DFT results

| compound | symmetry | case | measured | functional | remark | result |
|---|---|---|---|---|---|---|
| Hf2Nb2CrN5 | I4/mmm | -1.2% biaxial strain in the (001) plane | - | PBEsol | - | calculated band gap 0.00 eV |
| In2GaAlO6 | P-6m2, #187 | uniaxial strain ∥ [0001]: +0.75% | - | PBE | - | calculated band gap 1.86 eV |
| BaSrTi2O6 (BST50) | Amm2, #38 | +1.2% (001) biaxial strain | - | rigid-ion Morse (force field) | doubtful | energy relative to the unstrained cell 3.795 meV/atom; mean in-plane stress, positive in tension 3.997 GPa |
| Ce2YScO6 | P3m1, #156 | - | - | PBEsol | - | lattice constant a 3.679 Å; lattice constant c 11.52 Å; density 6.271 g/cm³; mean distance to the nearest neighbour 2.230 Å; shortest distance from O to its first shell of neighbours 2.021 Å; longest distance from O to its first shell of neighbours 3.029 Å |
| Cs3IBr2 | P-6m2, #187 | - | - | HSE03 | - | calculated band gap 4.47 eV |
| Ba3ZrHf2O9 | Cmmm | - | - | MACE-MPA-0 (machine-learned potential) | - | bulk modulus 156 GPa |
| PdS (palladium sulfide) | P63/mmc, #194 | - | PdS (P42/m): formation enthalpy = -75 kJ/mol | LAK | - | energy of formation -0.24 eV/atom |
| CsAgO | I4/mmm, #139 | -2% (001) biaxial strain | - | PET-MAD-S 1.6 (machine-learned potential) | without LO-TO splitting | top optical phonon 503 cm-1 |
| zinc-blende GaBi | F-43m | on the lattice of GaSb | - | PBE | - | density of states within about 0.2 eV of the Fermi level 0.080 states/eV per atom |
| alpha-lithium aluminum hexahydride | - | uniaxial strain ∥ [0001]: +2% | - | PBEsol | - | mean electron mass 0.61 m_e |
| GaAl2P3 | P3m1, #156 | - | - | LDA | - | mean electron mass 0.33 m_e |
| LaYAl2S6 | R32 | +2.4% biaxial strain in the (0001) plane | - | PBEsol | - | volume 19.9 Å³/atom |
| Sr2TiRuO6 | I4/m, #87 | - | - | MACE-MPA-0 (machine-learned potential) | without LO-TO splitting | top optical phonon 697 cm-1 |
| CdZn3S4 | P-43m, #215 | - | - | PBEsol | - | bulk modulus 74 GPa |
| SrCaS2 | P4/mmm | - | - | r2SCAN | - | elastic constant C13 21.04 GPa; elastic constant C33 127.1 GPa; elastic constant C44 30.99 GPa; Poisson's ratio (Hill average) 0.222; longitudinal speed of sound in a polycrystal 5.862 km/s; transverse speed of sound in a polycrystal 3.503 km/s |
| SrCaSn2O6 | Fm-3m, #225 | - | - | PBEsol | - | lowest optical phonon at the zone centre (negative if imaginary) -220.1 cm⁻¹ |